Simulation summary

Crystal & Symmetry & Method & Remark & Piezoelectric stress constant (e11) [C m⁻²] & Piezoelectric stress constant (e12) [C m⁻²] & Piezoelectric stress constant (e13) [C m⁻²] & Piezoelectric stress constant (e15) [C m⁻²] & Piezoelectric stress constant (e24) [C m⁻²] & Piezoelectric stress constant (e26) [C m⁻²] \\
\hline
HgZnSe2 & Cm & r2SCAN+rVV10 and r2SCAN & signs depend on the cell's orientation & 0.30 & -0.14 & -0.18 & 0.13 & -0.26 & -0.13 \\